{"compound": "clean Mo(110)", "system": "surface Mo atom (bonded to 10 Mo, and to 2 Cl of the adsorbate; 0.1 Å above the adsorbate-free surface's top heavy atom) beside reacted InCl3 (split into In (on Mo) and 3 × Cl (on Mo)), coverage 0.89 per nm²", "method": "PBEsol ΔSCF on r2SCAN+rVV10 geometries", "remark": "its lab check passed, but had no case like this; other products may be lower", "E_B(Mo 3d5/2) (E_F = 0, calibrated to one experimental line) [eV]": 227.83, "Mo 3d5/2 BE shift from the substrate signal [eV]": -0.07}